DFT results

With PBEsol, we obtain for AgCd<sub>4</sub>Li<sub>4</sub>Ti (P4/m) an E<sub>f</sub> of -0.05 eV per atom.
Calculations on the (110) surface plane of CoGaMnPt (F-43m) (6.3 Å slab) with PBEsol yield an avg. NN distance r<sub>NN</sub> of 2.500 angstrom, a distance between the top and bottom atomic planes of the slab of 4.386 angstrom and a minimum nearest-neighbour distance of 2.393 angstrom.
Calculations on Cu substituting for Zn in Sc4AuZnGa2 (R-3m) (1 in 4) with HSE06 (remark: doubtful) yield a substitution energy of 0.10 eV.
With DD-RSH-CAM, we obtain for O<sub>6</sub>Si<sub>2</sub>Zr (C2/c) a computed largest energy gap near the Fermi level of 9.311 eV and a computed energy gap between occupied and unoccupied states of 9.311 eV.
With HSE06, we obtain for Ir<sub>2</sub>SnSr<sub>2</sub> (C2/c) an average DOS within approximately ±0.2 eV of the Fermi level of 0.123 states/eV per atom.
With r²SCAN, we obtain for a Sr dopant on a Ba site (SrBa) (9-fold site) in Ba<sub>4</sub>Hf<sub>3</sub>O<sub>10</sub> (I4/mmm) (site fraction 1/8) a substitution energy of 0.08 eV.
Calculations on Zr3In2Al (P4/mmm) with HSE06 yield an average DOS within approximately ±0.4 eV of the Fermi level of 0.508 states/eV per atom.
Calculations on an Y dopant on a Sc site (YSc) (next to 4 As and 2 Se) in As<sub>2</sub>Sc<sub>5</sub>Se<sub>2</sub> (Cmce) (site fraction 1/20) with r2SCAN+SOC (remark: doubtful: it includes the strain energy of another functional's geometry) yield a substitution energy of 0.46 eV.
With r2SCAN+rVV10, we obtain for the (111) surface plane of Ir<sub>3</sub>Mn (Pm-3m) (6.5 Å slab) an average DOS within approximately ±0.2 eV of the Fermi level of 1.112 states/eV per atom, a degree of spin polarisation around E<sub>F</sub> of 32.25 % and a maximum local spin moment of 4.054 μB.
Calculations on the (11-20) surface plane of ordered Ba<sub>0.5</sub>Ca<sub>0.5</sub>PtGa (P-3m1) (4.4 Å slab) with PBEsol (remark: doubtful) yield an average DOS within approximately ±0.2 eV of the Fermi level of 0.292 states/eV per atom.
With PBEsol, we obtain for Mn2Co4AlSn (C2/m) a cell parameter a of 7.052 angstrom, a unit-cell parameter b of 4.072 angstrom, a lattice constant c of 7.085 angstrom, a crystallographic density D<sub>x</sub> of 8.501 g/cc, an avg. NN distance r<sub>NN</sub> of 2.421 angstrom and a mean Sn–neighbor distance (8 nearest neighbors) of 2.533 angstrom.
Calculations on the (100) surface plane of IrNi<sub>5</sub> (C2/m) (15.0 Å slab) with PBEsol yield an avg. NN distance r<sub>NN</sub> of 2.444 angstrom, a distance between the top and bottom atomic planes of the slab of 13.54 angstrom and a minimum nearest-neighbour distance of 2.409 angstrom.
Calculations on Br substituting for S (site 3 of 5) in Zr2Sn3S5Se5 (P3m1) (1 in 15) with r2SCAN+D3(BJ) (remark: doubtful: the moment doesn't fit the electron count, so bands are partly filled on this k-mesh) yield a total spin magnetic moment of the cell of 0.612 μB and a maximum local spin moment of 0.112 μB.
Calculations on the (001) surface of Mg4Co (C2/c) (3.9 Å film) with LDA yield a work function Φ of 3.10 eV.
Calculations on the (010) surface of Cs3IrF6 (C2/m) (12.8 Å film) with optB88-vdW (remark: doubtful: it includes the strain energy of another functional's geometry) yield a surface formation energy of 0.40 J m⁻².
Calculations on the (100) surface of TaGa2Al (I4/mmm) (11.4 Å film) with PBEsol yield a surface formation energy of 1.78 J m⁻².
With HSE06, we obtain for the (110) surface of Ta3TiVC5 (I4mm) (4.4 Å film) an average DOS within approximately ±0.2 eV of the Fermi level of 0.266 states/eV per atom.
With r²SCAN, we obtain for a neutral vacant Rb site (VRb) in BrC<sub>2</sub>N<sub>2</sub>NiRb (I4/mmm) (28-atom cell, chemical potentials of the pure elements) an E<sub>f</sub> of 4.22 eV.
With HSE06, we obtain for a neutral Sb-on-Ti antisite (next to 4 In, 2 Sb and 6 Ti) in Ti5In2Sb (I4/mmm) (32-atom cell) an average DOS within approximately ±0.4 eV of the Fermi level of 0.473 states/eV per atom.
Calculations on Cd<sub>5</sub>Se<sub>6</sub>Zn (P31m) with Stillinger-Weber (force field) yield a cell volume per atom of 26.8 Å3/atom.
With PBEsol, we obtain for a (11-20) film of CsReCl6 (about 14 Å thick (on the ordered crystal's own axes), with F for the outermost Cl) an avg. NN distance r<sub>NN</sub> of 2.390 angstrom, a thickness between the outermost atoms of 12.25 angstrom and a distance from a substituted site to the nearest host atom in the film of 1.893 angstrom.
With optB88-vdW, we obtain for a neutral vacant Zr site (VZr) in BCrZr (P4/nmm) (24-site supercell) (remark: doubtful) a total spin magnetic moment of the cell of 0.004 μB.
With HISS, we obtain for a Re dopant on a Zn site (ReZn) in zinc telluride (ZnTe) (P6<sub>4</sub>22) (site fraction 1/12) a computed largest energy gap near the Fermi level of 1.166 eV, a computed energy gap between occupied and unoccupied states of 1.166 eV, a total spin magnetic moment of the cell of 1 μB and a maximum local spin moment of 0.865 μB. In the lab, undoped ZnTe (zincblende, F-43m) shows a band gap of 2.28 eV (300 K).
Calculations on substitutional As (AsBi) in rhombohedral elemental bismuth (site fraction 1/32) with PBEsol (remark: doubtful) yield an average DOS within approximately ±0.4 eV of the Fermi level of 0.244 states/eV per atom.
Calculations on the (010) surface plane of MgNiSi (Pnma) (11.9 Å slab) with PBEsol yield a surface formation energy of 1.55 J m⁻².
With r²SCAN, we obtain for a neutral vacant In site (VIn) in C<sub>2</sub>InNb<sub>4</sub>Si (P-6m2) (32-site supercell) an average outward displacement of the defect's nearest neighbors of -0.009 angstrom and a largest host-atom relaxation distance of 0.072 angstrom.
Calculations on La2SbBr2 (P-3m1) with r2SCAN+D3(BJ) yield a cell parameter a of 4.479 angstrom, a lattice constant c of 10.00 angstrom, a crystallographic density D<sub>x</sub> of 5.346 g/cc, an avg. NN distance r<sub>NN</sub> of 3.121 angstrom and a mean Sb–neighbor distance (6 nearest neighbors) of 3.168 angstrom.
With r²SCAN, we obtain for Ga<sub>4</sub>Ni<sub>8</sub>Sc<sub>2</sub>TaZr (Imm2) a crystallographic density D<sub>x</sub> of 8.213 g/cc, an avg. NN distance r<sub>NN</sub> of 2.465 angstrom, a cell parameter a of 4.035 angstrom, a unit-cell parameter b of 15.93 angstrom, a lattice constant c of 6.988 angstrom and a mean Zr–neighbor distance (8 nearest neighbors) of 2.668 angstrom.
With r2SCAN+rVV10, we obtain for an isolated sheet of BrCoSe (Pmmn) (N = 2 layers) (remark: doubtful) a degree of spin polarisation around E<sub>F</sub> of 35.55 %.
Calculations on ordered Y<sub>2</sub>NBr<sub>2.5</sub>Cl<sub>0.5</sub> (Cm) with r²SCAN yield a mean Cl–neighbor distance (3 nearest neighbors) of 2.771 angstrom and a mean Br–neighbor distance (3 nearest neighbors) of 2.947 angstrom.
With HSE06, we obtain for the (100) surface plane of lead(IV) oxide (PbO<sub>2</sub>) (Pnma) (4.1 Å slab) a computed bandgap of 1.12 eV. Measurements on bulk PbO2 (β, P42/mnm) find an optical gap of 1.7 eV.
Calculations on the (100) surface of H2MnOCl2 (Pnma) (4.4 Å film) with PBEsol+U yield a maximum local spin moment of 4.707 μB.